Simulation summary

uncovered Nb(100) substrate, recoil ejection of Nb from the surface, E_recoil = 7.7 eV, directed along the outward normal, on the topmost Nb (9 Nb–Nb bonds to the slab), A_cell = 0.87 nm², T = 0 K, single run by r²SCAN molecular dynamics => Nb rise (t = 14.4 fs) 0.57 Å, Nb rise (t = 26.64 fs) 1.01 Å, Nb rise (t = 43.04 fs) 1.55 Å, Nb rise (t = 62.16 fs) 2.08 Å, Nb rise (t = 80.99 fs) 2.52 Å, Nb rise (t = 108.39 fs) 3.05 Å